Calculated properties

the gas-phase ligand exchange CrO2Cl2 + SiH3N(CH3)2 → CrO2(N(CH3)2)Cl + SiH3Cl by CCSD(T)//ωB97X-D3(BJ) (remark: not checked against measurements) => enthalpy change from reactants to products at 298 K -78.9 kJ/mol
amorphous HfAl2O5, reaction Hf-O + HCl → Hf-Cl + H-O of one molecule with one Hf-O bond, at one 2.27 Å bond picked as typical, with the attacked Hf bonded to 7 O, and the leaving O to 3 Al and 1 Hf at angles of 79°, 100° and 125° to the bond by PBE0-D3(BJ) on r2SCAN+rVV10 geometries (remark: a learned potential made the glass) => theoretical Γ-point band gap of the cell before the molecule is introduced 6.58 eV